Calculated properties

| crystal | space group | theory | result |
|---|---|---|---|
| orthorhombic CaSn | Cmcm | r2SCAN | unscreened Drude plasma energy 2.44 eV; lowest principal unscreened plasma frequency 2.01 eV; ħω of the lowest plasmon 12.07 eV; αs (opaque sample) 55 %; daylight transmittance of a 10 nm film 26 %; hyperbolic window width 0.00 eV |
| monoclinic Au3In2Ga | C2/c | r2SCAN | unscreened Drude plasma energy 7.24 eV; lowest principal unscreened plasma frequency 7.04 eV; ħω of the lowest plasmon 10.16 eV; localised surface plasmon Q factor (−ε1/ε2) for 633 nm light 1.5; αs (opaque sample) 16 %; daylight transmittance of a 10 nm film 18 % |